We ran HSE06 hybrid DFT on the point defect Cd_C in cubic diamond (carbon) (charge 0, spin 1, about C3v symmetry, nucleus: C with 4 C at 1.51 to 1.55 Å, 2.28 Å from the atom with the most spin, mean of 3 alike) and found that its A_iso(¹³C) is 12.5 MHz, its ¹³C anisotropic hyperfine parameter b (A∥ = a + 2b) is 1.92 MHz, its spin-up minus spin-down electron count in the atom's Voronoi cell is 0.028 electrons, its l = 0 projected spin population in the atom's PAW sphere is 0.004 electrons and its p-projected spin magnetization within the atom's PAW sphere is 0.018 electrons.

When the Mg_Si-Mg_Si associate in 4H-silicon carbide (4H polytype, charge 0, spin 2, on the hexagonal site of Si and the quasi-cubic site of Si, about C1 symmetry, nucleus: C with 3 Si at 1.82 to 1.84 Å and 1 Mg at 2.08 Å, 3.21 Å from the atom with the most spin) is calculated with PBEsol on HSE06 geometries (remark: a state with opposed spins is lower; the ground state is unsure), the A_iso(¹³C) is 4.92 MHz, the ¹³C anisotropic hyperfine parameter b (A∥ = a + 2b) is 4.33 MHz and the spin-up minus spin-down electron count in the atom's Voronoi cell is 0.203 electrons.